DFT results

MgAg2SiTe4 (Aem2) by DFT-PBEsol -> energy relative to the ordered I-4 structure 69.55 meV per atom